1. tetragonal (P42/nmc) Hf₀.₅Zr₀.₅O₂:Sr with Sr at a cation-site fraction of 3.12% and compensating V_O at an O-site fraction of 1.56%, epitaxial constraint: polar phase (001), biaxial strain 0%, orientation of lowest energy for this phase, 1 SQS, Zr₁₆Hf₁₅SrO₆₃: r2SCAN (remark: the same calculation in r2SCAN+rVV10 missed its lab check; the tetragonal cell is distorted, and is tetragonal only on average) mean static permittivity (at fixed strain) 35.5, static permittivity normal to the film (at fixed strain, with its fourfold axis in the film's plane) 46.8, lowest principal static permittivity (at fixed strain) 20.5, middle principal static permittivity (at fixed strain) 34.8, highest principal static permittivity (at fixed strain) 51.2
2. diamond cubic Si in Fd-3m, Au on Si's site next to interstitial O, charge 0, spin 1/2, about Cs symmetry, nucleus: Si with 4 Si at 2.35 to 2.36 Å, 2.36 Å from the atom with the most spin, mean of 2 alike: PBEsol on HSE06 geometries (remark: the isotropic part lacks core polarization) isotropic ²⁹Si hyperfine coupling a -14.2 MHz, axial ²⁹Si hyperfine coupling b (A∥ = a + 2b) -3.79 MHz